Calculated properties

Q: What does PET-OMat-S (machine-learned potential) give for B2 LiAg (+2% biaxial strain in the (110) plane, other dimensions held)?
A: The E(ε) − E(0) is 3.529 meV/atom and the average in-plane stress (σxx + σyy)/2 (tensile > 0) is 1.677 GPa.

Task: estimate the PET-OMat-S (machine-learned potential) result for purple plague (AuAl2) (Fm-3m) (+1.6% biaxial strain in the (110) plane).
Answer: E(ε) − E(0) 0.271 meV/atom and average in-plane stress (σxx + σyy)/2 (tensile > 0) 0.448 GPa

Q: What does PET-OMAD-S+D3(BJ) (machine-learned potential) give for half-Heusler LiZnN (+3% biaxial strain in the (111) plane, other dimensions held)?
A: The E(ε) − E(0) is 15.20 meV/atom and the average in-plane stress (σxx + σyy)/2 (tensile > 0) is 8.251 GPa.

Task: estimate the PET-OMAD-S (machine-learned potential) result for fcc Ca (-3% biaxial strain in the (001) plane).
Answer: E(ε) − E(0) 4.628 meV/atom and average in-plane stress (σxx + σyy)/2 (tensile > 0) -0.661 GPa

Task: estimate the PET-OMat-S (machine-learned potential) result for L12 Ni3Si (-1.6% uniaxial strain along [110]).
Answer: E(ε) − E(0) 2.688 meV/atom and axial stress under uniaxial loading (tensile positive) -5.136 GPa

Q: What does PBE+D3 give for B3 AlAs (+0.8% uniaxial strain along [001])?
A: The E(ε) − E(0) is 0.334 meV/atom and the axial stress under uniaxial loading (tensile positive) is 0.584 GPa.

Task: estimate the PET-OMat-S (machine-learned potential) result for face-centered cubic Pt (+2.4% shear strain between [110] and [001]).
Answer: E(ε) − E(0) 2.208 meV/atom and τ 1.839 GPa

Task: estimate the DFT (PBEsol) result for B6O (R-3m) (-3% biaxial strain in the (0001) plane, other dimensions held).
Answer: E(ε) − E(0) 31.88 meV/atom and average in-plane stress (σxx + σyy)/2 (tensile > 0) -24.34 GPa

Q: What does DFT (r2SCAN) give for ordered Sn0.25Si0.75 (Fmm2) (+1% biaxial strain in the (001) plane, other dimensions held)?
A: The E(ε) − E(0) is 2.548 meV/atom and the average in-plane stress (σxx + σyy)/2 (tensile > 0) is 1.626 GPa.

Task: estimate the PW91 result for CaC2-I (+1.5% uniaxial strain along [110]).
Answer: E(ε) − E(0) 0.882 meV/atom and axial stress under uniaxial loading (tensile positive) 1.296 GPa

Task: estimate the PBE+D4 result for wurtzite InN (P63mc) (+0.5% uniaxial strain along [0001]).
Answer: E(ε) − E(0) 0.174 meV/atom and axial stress under uniaxial loading (tensile positive) 0.864 GPa

Task: estimate the DFT (PBE) result for CaC2-type SrC2 (-1% uniaxial strain along [110]).
Answer: E(ε) − E(0) 0.609 meV/atom and axial stress under uniaxial loading (tensile positive) -0.893 GPa

Task: estimate the Tersoff (force field) result for wurtzite ZnO (P63mc) (+2.25% uniaxial strain along [0001]).
Answer: E(ε) − E(0) 2.807 meV/atom and axial stress under uniaxial loading (tensile positive) 3.488 GPa

Task: estimate the DFT (PBEsol) result for zinc-blende GaAs (F-43m) (+3% uniaxial strain along [001]).
Answer: E(ε) − E(0) 5.037 meV/atom and axial stress under uniaxial loading (tensile positive) 2.429 GPa

Q: What does SevenNet-0 (machine-learned potential) give for rhombohedral Sb (R-3m) (-1% biaxial strain in the (0001) plane)?
A: The E(ε) − E(0) is 1.202 meV/atom and the average in-plane stress (σxx + σyy)/2 (tensile > 0) is -0.614 GPa.

Task: estimate the PET-OMAD-S (machine-learned potential) result for SnGeSi4 (I-4m2) (+1.5% biaxial strain in the (001) plane).
Answer: E(ε) − E(0) 3.334 meV/atom and average in-plane stress (σxx + σyy)/2 (tensile > 0) 1.556 GPa

Q: What does PET-MAD-S 1.6 (machine-learned potential) give for antifluorite Mg2Sn (Fm-3m) (+1.5% biaxial strain in the (001) plane)?
A: The E(ε) − E(0) is 3.311 meV/atom and the average in-plane stress (σxx + σyy)/2 (tensile > 0) is 1.335 GPa.

Q: What does PET-MAD-S 1.6 (machine-learned potential) give for 3C-Ag (+4.5% shear strain between [110] and [001])?
A: The E(ε) − E(0) is 4.617 meV/atom and the τ is 1.866 GPa.

Task: estimate the DFT (PBEsol) result for AlBN2 (P-4m2) (+4.5% biaxial strain in the (001) plane, other dimensions held).
Answer: E(ε) − E(0) 55.79 meV/atom and average in-plane stress (σxx + σyy)/2 (tensile > 0) 22.59 GPa

Task: estimate the DFT-LDA result for rock salt CaS (Fm-3m) (+1.6% biaxial strain in the (111) plane, other dimensions held).
Answer: E(ε) − E(0) 5.156 meV/atom and average in-plane stress (σxx + σyy)/2 (tensile > 0) 2.400 GPa

Q: What does Stillinger-Weber (force field) give for zinc blende ZnSe (+1.5% biaxial strain in the (001) plane)?
A: The E(ε) − E(0) is 2.997 meV/atom and the average in-plane stress (σxx + σyy)/2 (tensile > 0) is 1.427 GPa.

Task: estimate the DFT (PBEsol) result for MgZnO2 (P4/mmm) (+0.8% biaxial strain in the (110) plane).
Answer: E(ε) − E(0) 0.991 meV/atom and average in-plane stress (σxx + σyy)/2 (tensile > 0) 2.227 GPa

Q: What does GFN1-xTB (tight binding) give for B2NP (I-42d) (+0.5% biaxial strain in the (110) plane)?
A: The E(ε) − E(0) is 0.800 meV/atom and the average in-plane stress (σxx + σyy)/2 (tensile > 0) is 2.924 GPa.

Task: estimate the GFN1-xTB (tight binding) result for α-Sn (Fd-3m) (+1% biaxial strain in the (001) plane, other dimensions held).
Answer: E(ε) − E(0) 2.698 meV/atom and average in-plane stress (σxx + σyy)/2 (tensile > 0) 1.204 GPa